{"compound": "Rh_2 on O-terminated TiN(111), O filling every site of the next N layer", "system": "before reaction with the surface", "method": "RPBE", "remark": "the same calculation in r2SCAN+rVV10 missed its lab check; rests on an intact structure that is metastable against reacting with the surface; an idealized termination", "energy of the heaped or upright form less the flat-lying form [eV]": 0.25}